{"compound": "gaseous AsMe2(OSiMe3)⁺", "system": "doublet, cation of: dimethyl(trimethylsiloxy)arsine", "method": "ωB97X-D3(BJ)", "As-C distance (center to ligand) [Å]": 1.912, "As-O distance [Å]": 1.692, "C-As-C angle [degrees]": 111, "smallest C-As-O angle [degrees]": 105, "largest C-As-O angle [degrees]": 110}